When Heusler MnFe2Al (+2.4% [110] uniaxial strain) is calculated with DFT-LDA (remark: not the ground state; doubtful), the density of states within about 0.2 eV of the Fermi level is 0.657 states/eV per atom and the spin polarisation near the Fermi level is 84.87 %.

We ran GGA-PBEsol on Fe1 S4 Ta1 (P-6m2, No. 187) (at 0.5 gigapascals) and found that its density of states within about 0.2 eV of the Fermi level is 0.645 states/eV per atom, its spin polarisation near the Fermi level is -17.24 % and its largest spin moment on one atom is 1.637 μB.

We ran rev-vdW-DF2 on CdI2-type CoO2 and found that its density of states within about 0.2 eV of the Fermi level is 0.894 states/eV per atom, its mean Fermi velocity is 1.627 10⁵ m/s, its spin polarisation near the Fermi level is -42.19 % and its largest spin moment on one atom is 0.494 μB.

We ran rSCAN on Ag1 Cu1 Ni1 (I4mm, No. 107) (at 3 gigapascals) and found that its density of states within about 0.2 eV of the Fermi level is 0.599 states/eV per atom and its mean Fermi velocity is 4.592 10⁵ m/s.